DFT results

Q: What does r²SCAN give for a neutral vacant Sn site in Cd$_{2}$SnGeAs$_{4}$ in I$\bar{4}$2m (32 atoms per supercell)?
A: The mean radial shift ⟨Δr⟩ of the defect's first neighbours (negative if inward) is -0.411 Å and the max. displacement of host atoms is 0.453 Å.

Q: What does r²SCAN give for a neutral In-on-Ga antisite defect (site 2 of 3) in In$_{3}$Ga$_{3}$As$_{4}$Sb$_{2}$ in Pm (24 atoms per supercell)?
A: The mean radial shift ⟨Δr⟩ of the defect's first neighbours (negative if inward) is 0.115 Å and the max. displacement of host atoms is 0.135 Å.

Task: estimate the r²SCAN result for a neutral Te vacancy (site 1 of 3) in Cd4STe3 in R3m (32-atom cell).
Answer: mean radial shift ⟨Δr⟩ of the defect's first neighbours (negative if inward) -0.359 Å and max. displacement of host atoms 1.049 Å

Task: estimate the r²SCAN result for a neutral vacant Hf site in HfWN in P3m1 (27 atoms per supercell).
Answer: mean radial shift ⟨Δr⟩ of the defect's first neighbours (negative if inward) -0.013 Å and max. displacement of host atoms 0.066 Å

Task: estimate the r²SCAN result for a neutral Lu vacancy (site 4 of 4) in Sr3Lu4O9 in R3 (32-atom cell).
Answer: mean radial shift ⟨Δr⟩ of the defect's first neighbours (negative if inward) 0.273 Å and max. displacement of host atoms 1.081 Å

Q: What does r²SCAN give for a neutral vacant As site (site 1 of 2) in Sc$_{4}$As$_{2}$SeS in P2/m (32 atoms per supercell)?
A: The mean radial shift ⟨Δr⟩ of the defect's first neighbours (negative if inward) is 0.104 Å and the max. displacement of host atoms is 0.125 Å.

Q: What does r²SCAN give for a neutral vacant B site in MgRh$_{2}$PtB in P4/mmm (30 atoms per supercell)?
A: The mean radial shift ⟨Δr⟩ of the defect's first neighbours (negative if inward) is -0.098 Å and the max. displacement of host atoms is 0.190 Å.

Q: What does HSE06 give for a neutral vacant Te site (site 2 of 3) in ordered CdS$_{0.5}$Te$_{0.5}$ in P3m1 (36 atoms per supercell)?
A: The mean radial shift ⟨Δr⟩ of the defect's first neighbours (negative if inward) is -0.311 Å and the max. displacement of host atoms is 0.728 Å.